CH3CH(CH3)CH2CH(CH3)CH3(ads) → CH3CH(CH3)CH2C(CH3)CH3(ads) + H(ads) on the Ru(0001) surface was studied in rev-vdW-DF2, where its stretched C-H bond length in the TS geometry (bond breaking) equals 1.59 Å, its abs(ν_imag) at the TS, rigid slab equals 904 cm⁻¹, its net Bader charge of the adsorbate at the transition state equals -0.13 e and its ΔZPE‡ (forward) equals -0.17 eV. Within transition-state theory on HSE06-D3(BJ)//r2SCAN+rVV10, the reaction OH* + aniline → NHPh* + H2O on amorphous HfO2 with 6.7 OH per nm² (1.19 nm² cell, gas at 10 Pa) (remark: not checked against measurements; one patch of a glass that a learned potential made) is found to have an Arrhenius activation energy for desorption of the gaseous product at 250 °C of 0.51 eV and a base-10 logarithm of the product desorption rate constant in s⁻¹ at 250 °C of 11.4. Within r2SCAN+rVV10//rev-vdW-DF2, CH3C(C)N(ads) → CH3CC(ads) + N(ads) on the Mo(321) surface (remark: not checked against measurements) is found to have a ΔE of reaction with adsorbates at infinite separation of -0.95 eV. The band of the O-H stretch of OH bonded to Si (2 modes per cell) at the reacting site before the step O-H* + SiHCl3 → O-SiHCl2* + HCl on amorphous SiO2 with 4.1 OH/nm² (1.5 nm² cell) was studied in r2SCAN+rVV10 (remark: such values missed their lab check in r2SCAN+rVV10; one small patch, and a learned potential made the glass), where its harmonic wavenumber of the lowest mode in the band equals 3831 cm⁻¹, its max. harmonic freq. in the band equals 3861 cm⁻¹, its harmonic infrared absorption frequency for surface-normal polarisation equals 3859 cm⁻¹ and its band position (harmonic, electric vector parallel to the surface) equals 3835 cm⁻¹. An O atom (bonded to 2 In and 1 Ga at 1.86 to 2.17 Å) in amorphous ternary oxide containing indium and gallium in a mole ratio of 1 to 1 (defect-free, quenched sample 2) was studied in r2SCAN meta-GGA (remark: such values missed their lab check; a learned potential made the glass), where its C_Q(¹⁷O) equals 5.48 MHz and its asymmetry ηQ of the quadrupole coupling tensor equals 0.07. Within r2SCAN on HSE06 geometries, Fe replacing Ga in GaInO4Zn [P2/m, monoclinic] (Ga and Zn ordered in rows, charge +1, spin 2, about Cs symmetry, nucleus: Fe with 5 O at 1.81 to 1.98 Å, part of the defect and with the most spin) is found to have a Voronoi atomic spin population ρ of 3.383 electrons. polar orthorhombic (Pca21) Hf0.5Zr0.5O2 with N on 3.12% of the anion sites and compensating vacancies on 1.56% of the O sites (stress-free, one quasi-random Hf16Zr16O61N2 cell, uniform polarization reversal through the tetragonal structure) was studied in r2SCAN meta-GGA (remark: the same calculation in r2SCAN+rVV10 missed its lab check; real films switch at far lower fields), where its theoretical intrinsic coercivity from the steepest slope of the polarization-reversal path, forward equals 12.6 MV/cm and its Ec,int from the path's maximum slope, backward direction equals 9.3 MV/cm. Within r2SCAN meta-GGA, a defect pair of interstitial H and Sn replacing Ge in zinc-blende Si0.5Ge0.5 [F-43m, cubic] (an ordered alloy, charge -1, C3v symmetry) (remark: the cell may be too small) is found to have a H–Si bond length at the defect (64-site supercell, single k-point) of 1.584 Å and a total magnetic moment (spin contribution) of 0 μB.